Compound & Space group & System & Method & Result \\
\hline
(11$\bar{2}$0)-oriented Co$_2$Ag$_3$Cu surface & P3m1 & 5.4 Å film & hybrid DFT (HSE06) & computed E$_{gap}$ 0.00 eV \\
(010)-oriented CuTiGe surface & Pnma & 7.6 Å film & DFT (PBEsol) & electronic density of states near the Fermi level (within about 0.2 eV) 0.798 states/eV per atom \\
(110)-oriented Mg$_3$ZrPt$_2$ surface & Pmc2$_1$ & 11.2 Å film & r2SCAN+SOC & WF 3.93 eV \\
(100)-oriented Sc$_2$Se$_2$Te surface & Immm & 5.9 Å film & hybrid DFT (HSE06) & surface energy γ 0.95 J/m2 \\